Simulation summary

Q: What does r2SCAN molecular dynamics give for the recoil ejection of SiCl from the surface of dimerized Si(100) (2×1) carrying 3.4 Cl atoms/nm² on former OH sites of an adlayer of one OH and one H per dimer, with all OH lined up on one side of the row (single trajectory, recoil energy 10.19 eV, whole SiCl group kicked along the outward surface normal, 3 Si–Si bonds to the surface, group's Si atom 1.95 Å below the topmost atom, 1.18 nm² cell, 0 K)?
A: The peak restoring force F_max on SiCl is 4.95 eV/Å, the SiCl displacement along the outward normal at peak force is 1.18 Å, the SiCl exit angle relative to the normal as it clears the surface is 22 deg, the lateral center-of-mass kinetic energy of SiCl upon detachment from the surface is 0.13 eV, the ro-vibrational KE of SiCl upon detachment from the surface is 0.22 eV and the substrate kinetic energy as SiCl escapes from the surface is 1.14 eV.